- gas-phase reaction B(nPr)Cl2 → BCl2 + nPr: ωB97M-V//PBE0-D3(BJ) (remark: not checked against measurements) BDE_298 439.4 kJ/mol, ΔG (298 K, 1 bar) 383 kJ/mol, ΔG (500 K, 1 bar) 344 kJ/mol, ΔG (700 K, 1 bar) 304 kJ/mol
- gas-phase reaction TaF5(NCMe) → TaF5 + MeCN, NCMe: acetonitrile: CCSD(T)//PBE0-D3(BJ) (remark: not checked against measurements) BDE_298 93.8 kJ/mol
- gas-phase reaction SiF2Cl2 → SiFCl2 + F: ωB97M-V//PBE0-D3(BJ) BDE_298 658.1 kJ/mol, ΔG (298 K, 1 bar) 613 kJ/mol, ΔG (500 K, 1 bar) 581 kJ/mol, ΔG (700 K, 1 bar) 550 kJ/mol
- the gas-phase reaction Zr(CF3)(NMe2)3 → Zr(NMe2)3 + CF3: PBE0-D3(BJ) (remark: not checked against measurements) BDE_298 317.8 kJ/mol, entropy change of the reaction at 298 K and 1 bar 180 J/(mol K)
- the gas-phase reaction ZrCl4(NH3) → ZrCl4 + NH3: ωB97M-V//PBE0-D3(BJ) (remark: not checked against measurements) BDE_298 93.8 kJ/mol, ΔG (298 K, 1 bar) 54 kJ/mol, ΔG (500 K, 1 bar) 27 kJ/mol, ΔG (700 K, 1 bar) 1 kJ/mol
- gas-phase reaction Si(nPr)Cl3 → SiCl3 + nPr: r2SCAN-D4//PBE0-D3(BJ) BDE_298 345.7 kJ/mol
- the gas-phase reaction PtF4 → PtF3 + F: CCSD(T)//PBE0-D3(BJ) (remark: not checked against measurements; spin-orbit coupling is treated only roughly; the program warned about an electronic state) BDE_298 244.5 kJ/mol
- gas-phase reaction TiH3 → TiH2 + H: ωB97M(2)//PBE0-D3(BJ) (remark: not checked against measurements) BDE_298 249.9 kJ/mol